First-principles data

triclinic Li<sub>2</sub>NpSnCl<sub>8</sub> (lithium neptunium tin chloride) [No. 2]
functional: r2SCAN+U
total magnetic moment per atom: 0.25 μB per atom

orthorhombic Ni<sub>3</sub>Zn<sub>2</sub> intermetallic [No. 43]
functional: DFT-r2SCAN
total magnetic moment per atom: 0.00 μB per atom

tetragonal MoCrRh<sub>2</sub> intermetallic [No. 139]
functional: DFT-r2SCAN
total magnetic moment per atom: 0.00 μB per atom

orthorhombic Rb<sub>2</sub>Co<sub>2</sub>RhS<sub>4</sub> (rubidium cobalt rhodium sulfide) [No. 69]
functional: DFT-r2SCAN
total magnetic moment per atom: 0.33 μB per atom

triclinic Cu(AsF<sub>6</sub>)<sub>2</sub> [No. 2]
functional: r2SCAN+rVV10
total magnetic moment per atom: 0.00 μB per atom

ordered inverse spinel Mg<sub>2</sub>MnO<sub>4</sub>
functional: r2SCAN+U
total magnetic moment per atom: 0.43 μB per atom

TaW2Se4S2 [R3m]
functional: r2SCAN+rVV10
total magnetic moment per atom: 0.06 μB per atom

VW4Ir5 [P4/mmm]
functional: DFT-r2SCAN
total magnetic moment per atom: 0.00 μB per atom